Calculated properties

With rev-vdW-DF2, we obtain for a (100)-oriented surface of orthorhombic AgSbS in Pnma (18.5-Å-thick slab) an EA of 4.59 eV.
With HISS, we obtain for a (100)-oriented surface of tetragonal CaCs₂I₄ in I4/mmm (9.1-Å-thick slab) an EA of 1.54 eV.
With r2SCAN+D3(BJ), we obtain for the (001) surface of CsO4Br in I41/amd (18.5 Å film) an EA of 3.38 eV.
Calculations on a (100)-oriented surface of tetragonal InSrP in P4/nmm (4.3-Å-thick slab) with DFT (r2SCAN) yield an EA of 3.25 eV.